Compound  Case  Functional  Shortest bond of C (at its best place at the wall) [Å]  Bader charge of C (at its best place at the wall) [e]  Shortest bond of C (in its preferred domain) [Å]  Bader charge of C (in its preferred domain) [e]
C-for-O substitution at the (010)-plane 180° ferroelectric domain wall in o-phase (Pca2_1) Hf0.5Zr0.5O2  with the tetragonal pattern reversed and the polar layers in register, which is locally Pbca, cations ordered in planes that alternate along c, charge -2, defect at (0.25, 0.75, 0.25) of the non-polar parent's cell, 3-fold O site, one defect per 53 Å² of wall  r2SCAN+rVV10  2.04  -1.84  2.09  -1.89